Within r2SCAN, orthorhombic Sr₂ZnGa₃ (Fmmm) is found to have an avg. Bader vol. (Sr) of 20.9 Å3, an avg. Bader vol. (Zn) of 25.4 Å3 and an avg. Bader vol. (Ga) of 28.8 Å3.
monoclinic Cs₃Pa₂UAs₆ (C2/m) was studied in r2SCAN+rVV10, where its avg. Bader vol. (Cs) equals 38.3 Å3, its avg. Bader vol. (Pa) equals 22.1 Å3, its avg. Bader vol. (U) equals 21.8 Å3 and its avg. Bader vol. (As) equals 35.3 Å3.
Within r2SCAN, Ti2IrAu2 (Cmmm) is found to have an avg. Bader vol. (Ti) of 9.7 Å3, an avg. Bader vol. (Ir) of 21.1 Å3 and an avg. Bader vol. (Au) of 21.2 Å3.
trigonal AgGaP₂Se₆ (P3̄1c) was studied in r2SCAN+rVV10, where its avg. Bader vol. (Ag) equals 19.3 Å3, its avg. Bader vol. (Ga) equals 12.6 Å3, its avg. Bader vol. (P) equals 15.2 Å3 and its avg. Bader vol. (Se) equals 28.9 Å3.
Within r2SCAN+U, monoclinic CaCrF₅ (C2/c) is found to have an avg. Bader vol. (Ca) of 11.6 Å3, an avg. Bader vol. (Cr) of 7.5 Å3 and an avg. Bader vol. (F) of 15.8 Å3.
Bi2ZnPtO6 (P21/c) was studied in r2SCAN, where its avg. Bader vol. (Bi) equals 17.4 Å3, its avg. Bader vol. (Zn) equals 9.0 Å3, its avg. Bader vol. (Pt) equals 12.4 Å3 and its avg. Bader vol. (O) equals 11.8 Å3.
Within r2SCAN+rVV10, C22H26Cl2N6Pd (P-1) is found to have an avg. Bader vol. (N) of 11.0 Å3, an avg. Bader vol. (H) of 6.3 Å3, an avg. Bader vol. (Pd) of 17.5 Å3, an avg. Bader vol. (C) of 10.2 Å3 and an avg. Bader vol. (Cl) of 31.8 Å3.
trigonal ScInWO₆ (P3̄1c) was studied in r2SCAN, where its avg. Bader vol. (Sc) equals 8.3 Å3, its avg. Bader vol. (In) equals 11.9 Å3, its avg. Bader vol. (W) equals 8.5 Å3 and its avg. Bader vol. (O) equals 13.1 Å3.